{"formula": "the aqueous cleavage of the In-P bond of InCl2(H2O)-PH2 (a cluster model of InP) by H3PO4", "case": "3 further explicit waters, etchant at 1 mol/L, a path on which the metal first binds the new group", "xc": "PBE0-D3(BJ)/SMD//B3LYP-D4", "remark": "this method missed its lab check; the metal has fewer neighbors than in many solids, so may react far more easily than its film; the metal may hold too few waters; ωB97M-V's barriers on metals are below measured ones", "Gibbs energy barrier at 25 °C (largest rise from the reactants or any minimum reached first) [kJ/mol]": 50.6, "log10 of the Eyring rate per bond in s⁻¹ (25 °C, 1 mol/L of etchant)": 3.9}
{"formula": "Ge-doped 4H-SiC (P6₃mc, 1.3×10²¹ cm⁻³, 2.78% of Si sites substituted)", "case": "neutral dopant in a periodic supercell, hexagonal site with 4 C neighbors, undoped r2SCAN lattice parameters, 3m site symmetry, without SOC", "xc": "TASK on r2SCAN geometries", "remark": "not checked against measurements", "calculated band gap of the undoped host [eV]": 2.955}
{"formula": "VSi2", "sg": "P6222", "case": "Si-on-vanadium antisite", "xc": "DFT (r2SCAN)", "relaxation volume (243-site supercell) [Å³]": 3.7, "distance from the defect atom to the nearest Si atom [Å]": 2.43, "displacement of the Si defect atom from the center of its site [Å]": 0.45, "Bader charge of the Si defect atom [e]": -0.05}
{"formula": "indium zinc oxide (amorphous, 1 In per 3 Zn)", "case": "Zn atom (bonded to 4 O at 1.87 to 2.28 Å), pristine, quenched model 4", "xc": "HSE06 on r2SCAN geometries", "remark": "such values missed their lab check; a learned potential made the glass", "quadrupole coupling C_Q of ⁶⁷Zn [MHz]": 41.4}